Computed values

r2SCAN meta-GGA run on KScP2O7 in P21/c finished: m_e*[010] = 13 m_e, m_e* (3° from [001]) = 34 m_e
r2SCAN meta-GGA run on ordered Hf₀.₅Ti₀.₅Rh₂Zn in P4/mmm finished: zinc 3d occupation number per atom = 10, occupied Zn 3d band center relative to the Fermi level = -7.33 eV
r²SCAN+rVV10 run on La₅Sn₂Te₂ (lanthanum tin telluride) in Cmce finished: average QTAIM atomic volume of La = 26.5 Å³, average QTAIM atomic volume of Sn = 38.0 Å³, average QTAIM atomic volume of Te = 43.0 Å³
r²SCAN+rVV10 shifted to the HSE06 gap run on HfSnSe₃ (hafnium tin selenide) in Pnma finished: n_a(589 nm) = 3.51, n_b(589 nm) = 3.97, n (E ∥ c, λ = 589 nm) = 3.44
r²SCAN+rVV10 run on ordered Rb₀.₅Li₀.₅LaS₂ in Cmcm finished: rubidium 4p occupation number per atom = 6.0, barycentre of the filled part of the Rb 4p band referenced to the valence band edge E_v = -9.56 eV, lanthanum 5d occupation number per atom = 1.8, lanthanum 4f occupation number per atom = 0.2, barycentre of the filled part of the La 4f band referenced to the valence band edge E_v = -0.78 eV, sulfur 3p occupation number per atom = 4.9
r2SCAN meta-GGA run on V₅Cr₄Fe intermetallic in P4/mmm finished: avg. Im ε_inter for λ from 800 to 2500 nm = 27
r2SCAN meta-GGA run on BaAu3Si2 in C2/m finished: ΔH_f = -0.49 eV/atom
r2SCAN meta-GGA run on Ca2RhAl3 in P63/mmc finished: 400–700 nm absorption cross section per volume of a sphere in water in the small-particle limit = 18 μm²/μm³, 700–1350 nm absorption cross section per volume of a sphere in water in the small-particle limit = 6.1 μm²/μm³